1. Ca2CoHfO6 (space group P21/c): r²SCAN+U modulus of rigidity (G) 94.0 GPa, Young's modulus E 241 GPa, ν 0.28, ρ_calc 6.07 g/cm^3, B 182 GPa, universal elastic anisotropy index 0.07
2. trigonal Ti₈Au₂C₃N₃ (space group P3̄m1, No. 164): r²SCAN modulus of rigidity (G) 118 GPa, Young's modulus E 301 GPa, ν 0.27, ρ_calc 7.59 g/cm^3, B 217 GPa, universal elastic anisotropy index 0.29